First-principles data

Task: estimate the HSE06 result for Sr2NbN3 (C2/c) (+1% biaxial strain in the (001) plane).
Answer: volume per atom 17.9 Å^3/atom